Calculated properties

| compound | space group | system | theory | remark | result |
|---|---|---|---|---|---|
| acetic acid adsorbed on GaN(0001), with H on three in four of the top Ga atoms | - | coverage 0.95 per nm², reacted: C2H5O2 (with H from the surface, on Ga) | rev-vdW-DF2//r2SCAN+rVV10 | not checked against measurements; the slab has an unscreened polarization field; other products may be lower | energy change on reactive adsorption of the gas-phase molecule (negative if exothermic) -1.61 eV |
| SiO2/strained-Si0.75Ge0.25(110) (in-plane lattice constant of Si) | - | O dangling bond (backed by one Si) with F in place of the O (charge 0; 5.8 Å into the amorphous SiO2 from the interface; nearest its centre are F at 0.0 Å, Si at 1.6 Å and O at 2.6 Å) in a stack | PBEsol on HSE06 geometries | atoms' shifts narrowly missed their lab check; one small model of the interface | change in initial-state Si 2p binding energy caused by the defect at one atom 1.6 Å from its centre 0.39 eV; defect-induced O 1s BE shift without final-state effects (mean of 2 atoms 2.6 Å from the defect center, lower signed value of the 2 site types there) 0.17 eV; defect-induced O 1s XPS binding energy shift in the initial-state approximation for the one atom of the higher-valued of 2 types located 2.6 Å from the center of the defect 0.23 eV; defect-induced ΔE_B(O 1s) (initial state, averaged over 2 atoms 3.3 Å from the defect center) -0.09 eV; change in initial-state Si 2p binding energy caused by the defect at one atom 3.4 Å from its centre 0.12 eV; change in initial-state O 1s binding energy caused by the defect at one atom 3.4 Å from its centre -0.22 eV |
| amorphous InGaO_x (In/Ga = 1/2) | - | In atom (bonded to 6 O; 3.71 Å from the defect) at interstitial H (charge +1; as a hydroxyl; nearest metals Ga at 2.3 Å, In at 2.4 Å, In at 2.6 Å, Ga at 2.7 Å and In at 2.9 Å) | HSE06 on r2SCAN geometries | such values missed their lab check, which had only other elements; a learned potential made the glass | quadrupole coupling constant C_Q of ¹¹⁵In 200 MHz |
| a-SiO2 with 4.1 surface OH sites per nm² | - | band of the skeletal bend at N bonded to two C and Hf (mixed with the skeletal bend at Hf bonded to N and four O; one mode per cell) at the reacting site after the step O-H* + (O)2Hf(NEtMe)2* → (O)3Hf(NEtMe)* + HNEtMe (earlier: Hf(NEtMe)4 binds at O-H and loses NEtMe as HNEtMe, then the grafted group loses NEtMe as HNEtMe to another O-H), simulation cell of 1.5 nm² | r2SCAN+rVV10 | not checked against measurements; one small patch, and a learned potential made the glass; the product may have lower forms | out-of-plane IR intensity per cell 1.0 km/mol |
| alpha-quartz germanium oxide | - | interstitial cobalt (Co(i)) diffusion, path: the lowest for long-range travel along one line, charge +2 | DFT-HSE06 | a rival form or path lies close; the supercell may bias an open shell's anisotropy; not checked against measurements | lowest eigenvalue of the saddle-point elastic dipole tensor relative to the orientation-averaged ground state (positive for lattice expansion) -3.2 eV; intermediate principal value of the saddle-point elastic dipole tensor relative to the orientation-averaged ground state (positive = expansive) -2.6 eV; max. principal value of the migration dipole tensor, transition state minus orientational average of the ground state (> 0 for expansion) 2.8 eV |
| tin atom replacing aluminum at the Σ3 [1-10](111) symmetric tilt grain boundary in IrAl of CsCl type | - | 1 solute atom per 0.62 nm² | DFT-PBEsol | not checked against measurements | E_seg,min (from a substitutional site in bulk IrAl, negative if bound) -2.43 eV |
| amorphous GaZnO_x (Ga/Zn = 5/1) | - | O atom (bonded to 2 Ga and 2 Zn; 3.95 Å from the defect) at an O vacancy with one H 2.9 Å away (charge -1; as H on metal; the missing O was bonded to 3 Ga; the metals nearest to the vacant site are Ga at 1.5 Å, Ga at 1.6 Å, Ga at 2.1 Å, Ga at 3.1 Å and Ga at 3.5 Å) | HSE06 on r2SCAN geometries | such values missed their lab check; a learned potential made the glass; metals trap two of the electrons | ¹⁷O C_Q -3.59 MHz |
| RuCl2(CO)3* on Cl-precovered Ru(0001), 3.9 Cl nm⁻² | - | A = 1.02 nm² | r2SCAN+rVV10//rev-vdW-DF2 | the same calculation in rev-vdW-DF2 missed its lab check on clean surfaces; the layer rearranges into a higher form than its reference, and a lower one may exist; an adsorbed state may be short-lived; it may split as it lands | E_ads − E_ads(clean surface), positive if weaker 0.89 eV |
| Si/Ti-terminated Ti5Si3(0001) with adsorbed Ti(CH2)Cl3 | - | - | r2SCAN+rVV10//rev-vdW-DF2 | the same calculation in rev-vdW-DF2 missed its lab check; run without spin, with rev-vdW-DF2's change with spin added; the program warned about an electronic state | formation energy referenced to solid Ti and gas-phase CH4, HCl and H2 -6.01 eV |
| NbN | P-6m2 | Cr migration by the interstitial mechanism | RPBE on r2SCAN geometries | not checked against measurements | migration barrier in all three dimensions 2.75 eV; dissolution energy of Cr at the rate-limiting saddle point (reference: bulk chromium) 10.07 eV |
| amorphous InGaZnO_x (In/Ga/Zn molar ratio 2/3/1) | - | O atom (bonded to 2 Ga and 1 Zn; 2.46 Å from the defect) at interstitial H (charge -1; as H on metal; nearest metals Zn at 1.6 Å, Ga at 1.7 Å, Ga at 3.2 Å, Ga at 3.5 Å and Zn at 3.6 Å) | HSE06 on r2SCAN geometries | such values missed their lab check; a learned potential made the glass; usually not the lowest form at this charge | ¹⁷O C_Q 6.19 MHz |
| first transition state in the aqueous oxidation of the Si-C bond of Si(OSiH3)2(OH)-CH3 (a cluster model of a low-k organosilicate) by H2SO5 | - | 3 further explicit waters, etchant at 1 mol/L, its parts already together, multistep oxidation; at this point: Si-O forms and H transfer | ωB97M-V/SMD//B3LYP-D4 | - | Wiberg bond index of the Si–C bond to the leaving group 0.81; central Si atomic charge (IAO) 1.79 e; IAO partial charge of the leaving carbon atom -0.91 e; Si-O Wiberg bond order (forming bond) 0.31 |
| hydroxylated α-Al2O3(1-102), with 4.1 terminal OH and 4.1 bridging OH per nm² | - | C atom (bonded to H and 2 C; one of 5 alike) of intact adsorbed aniline, coverage 0.82 per nm² | r2SCAN on r2SCAN+rVV10 geometries | - | net Bader charge of the carbon atom in the ground state -0.06 e; Bader charge on C in the core-hole state, including the charge of the hole -1.27 e; adsorbate Bader electron gain in the core-hole state (overstates charge transfer) 0.11; max–min spread in initial-state C 1s chemical shifts among like atoms 0.13 eV |
| SiH2(NEt2)2 adsorbed on bare wurtzite ZnO(10-10) | - | coverage 0.54 × 10¹⁴ cm⁻², molecular state | r2SCAN+rVV10 | partly dissociated, with a bond stretched by over 18% | net charge of the adsorbed species by Bader partitioning 0.35 e; shift in the local vacuum level above the surface upon adsorption -0.66 eV |
| gaseous Si5H12 | - | name: neopentasilane | binary-encounter-Bethe (BEB) theory on G0W0 levels//ωB97X-D3(BJ) | not checked against measurements | ⟨σ_ion v⟩ for Maxwellian electrons at kT_e = 2 eV 7.1e-16 m³/s; ⟨σ_ion v⟩ for Maxwellian electrons at kT_e = 3 eV 6e-15 m³/s; ⟨σ_ion v⟩ for Maxwellian electrons at kT_e = 5 eV 3.8e-14 m³/s; ⟨σ_ion v⟩ for Maxwellian electrons at kT_e = 10 eV 1.9e-13 m³/s |
| amorphous InGaZnO_x (In/Ga/Zn molar ratio 3/1/1) | - | O atom (bonded to 1 In, 1 Ga and 2 Zn; 2.54 Å from the defect) at an O vacancy with one H 3.9 Å away (charge +1; as H on metal; the missing O was bonded to 1 In and 3 Zn; the metals nearest to the vacant site are Zn at 2.0 Å, Zn at 2.1 Å, Zn at 2.4 Å, In at 2.5 Å and In at 3.0 Å) | DFT-r2SCAN | such values missed their lab check; a learned potential made the glass | ¹⁷O C_Q -3.00 MHz; η_Q 0.81 |